Computed values

compound; symmetry; theory; result
S₂Sc₂Se; Fddd; the study of doping limits (r2SCAN+rVV10, against HSE06's band edges); "p-type Fermi-level pinning energy above the valence-band maximum 0.33 eV; CBM energy minus n-type Fermi-level pinning energy -0.62 eV"
GeBrF; Pnma; r2SCAN+rVV10; "theoretical density 4.22 g cm⁻³; ΔE vs. competing phases 36 meV/atom; E_coh 3.50 eV atom⁻¹"
GaN₄Ti₈; I4/m; LDA; ΔE_f -1.53 eV atom⁻¹
AsNiTi; Pnma; r2SCAN; ΔE_f -0.83 eV atom⁻¹